First-principles data

According to optB86b-vdW, the beta-gallium(III) nitride(110) surface (d_slab = 15.9 Å) has an electron affinity of 4.40 eV. Experimentally, GaN (P63mc) has an electron affinity of 4.1 eV (n-type). At the DFT-PBEsol level, the (11-20) surface of MgHgSeTe [P3m1] (4.4 Å film) shows an electron affinity of 3.76 eV. At the rVV10 level, the (100) facet of Li2HfO3 (lithium hafnate) [C2/m] (d_slab = 4.7 Å) shows an electron affinity of 1.72 eV. At the DFT-r2SCAN level, the (010) facet of HfO2 (hafnia) [Pca21] (d_slab = 10.0 Å) shows an electron affinity of 3.29 eV. Experimentally, HfO2 (phase not stated) has an electron affinity of 2.5 eV.